orthorhombic NiO2F [C2221] | PET-OMat-S (machine-learned potential) | volume per atom 10.7 Å3/atom